Formula, Symmetry, Case, Theory, Calculated energy gap [eV], observed
LuPb2TaO6, R3, at the lattice parameters of LaPb2TaO6, HSEsol, 3.22, -
rock-salt LaAs, -, (110)-plane biaxial strain: -1.5%, r²SCAN, 0.00, -
argutite (GeO2), -, "ε_[001] = -1%, uniaxial", GW (G0W0 from PBE), 3.46, "unstrained GeO2 (rutile, P42/mnm): band gap = 4.68 eV"
ordered Ge0.5Sn2.5N4, Pm, -, HSEsol, 1.25, -